Computed values

rev-vdW-DF2 predicts that Mo(CH3C(CH2)(CH3)N)((CH3)3CN) adsorbed on Si-terminated Mo5Si3(110) has a maximum Mo–N bond distance in the adsorbate of 2.12 angstrom and a maximum C–N bond distance in the adsorbate of 1.50 angstrom.